DFT results

Formula; Case; Functional; Remark; Result
silicon dangling bond back-bonded to three N atoms with an F atom added, near the interface of Si3N4 on the polar faces of Al0.25Ga0.75N; 1.0 Å into the amorphous Si3N4 from interface 2, the N face, (000-1), of Al0.25Ga0.75N against Si3N4; HISS; "one site in one model; the site was built around H, so may be tight; a lower structure may be missing; not checked against measurements"; "ΔE(passivation) with F2 molecules as the source or sink of atoms, for ε_F at midgap in Al0.25Ga0.75N (negative values exothermic) -4.85 eV; ΔE_r of passivation by HF releasing 1/2 H2 (ΔE_r < 0 exothermic), E_F = midgap of Al0.25Ga0.75N -1.81 eV"
Si dangling bond (backed by two Si and one Ge) with added F near the interface of nitrided SiO2 on Si0.75Ge0.25(110) strained to Si; 0.7 Å into the Si0.75Ge0.25 from interface 1; HISS; "one site in one model; the site was built around H, so may be tight; a lower structure may be missing; not checked against measurements"; "ΔE(passivation) with F2 molecules as the source or sink of atoms, for ε_F at midgap in Si0.75Ge0.25 (negative values exothermic) -5.05 eV; ΔE_r of passivation by HF releasing 1/2 H2 (ΔE_r < 0 exothermic), E_F = midgap of Si0.75Ge0.25 -2.01 eV"